W<sub>5</sub>TcAs<sub>12</sub> in P1 by r2SCAN => volume 16.9 Å^3/atom
Sr<sub>3</sub>Au<sub>2</sub>Zn<sub>3</sub> in Cmcm by r²SCAN+rVV10 => density 6.78 g cm⁻³, energy above the convex hull of competing phases 28 meV atom⁻¹, cohesive energy per atom 2.80 eV per atom, DOS(E<sub>F</sub>) 0.63 per eV per atom
NdTa<sub>3</sub>O<sub>9</sub> in P2<sub>1</sub>/m by HSE06 (remark: 4f levels left out) => theoretical band gap 4.81 eV
ordered CsI<sub>0.1</sub>Cl<sub>0.9</sub> in P4/mmm by r²SCAN+rVV10 => volume 35.3 Å^3/atom
Pb<sub>15</sub>InTe<sub>16</sub> in Im-3m by revTPSS => magnetization M 0.00 Bohr magnetons per atom
MgIn2Ti(BO3)4 in P-1, (-112) surface by r2SCAN => surface energy 0.94 J m⁻²
Ti2(OH)2C in R-3m by r²SCAN+D4 => magnetization M 0.00 Bohr magnetons per atom
Hf<sub>2</sub>Ta<sub>2</sub>B<sub>2</sub>C<sub>3</sub> in P-6m2 by r2SCAN => volume 11.0 Å^3/atom
TaGaB in Cmcm by r2SCAN => magnetization M 0.00 Bohr magnetons per atom
rock-salt BaO in Fm-3m by PBE0 => volume 21.1 Å^3/atom
Mg<sub>3</sub>MnO<sub>5</sub> in C2/m by HSE06 => theoretical band gap 4.07 eV
MgNiAs in Pnma by r²SCAN+rVV10 => density 5.90 g cm⁻³, energy above the convex hull of competing phases 21 meV atom⁻¹, cohesive energy per atom 3.77 eV per atom, DOS(E<sub>F</sub>) 0.45 per eV per atom